Tl<sub>5</sub>CsO<sub>8</sub> in C2/m, #12
functional: r2SCAN
energy separation between the two highest valence bands: 0.00 eV

Pd<sub>8</sub>Mn<sub>2</sub>Te in C2/m, #12
functional: r2SCAN
avg. Bader charge (Mn): 0.92 e
avg. Bader charge (Pd): -0.27 e
avg. Bader charge (Te): 0.34 e